1. orthorhombic intermetallic V6MoRh (No. 65): r2SCAN meta-GGA E_form -0.23 eV/atom